DFT results

Co4Rh (space group I4/m, No. 87) was studied in r2SCAN, where its largest atomic moment equals 2.05 μB, its magnetisation equals 1.72 T, its size of the spin polarisation at Fermi level equals 63 % and its lead of parallel spins over the best other order equals 241 meV per magnetic atom.
Within r2SCAN, the (40-1) surface plane of NiCr2S4 (space group C2/m, No. 12) is found to have a surface energy of 0.8 J/m².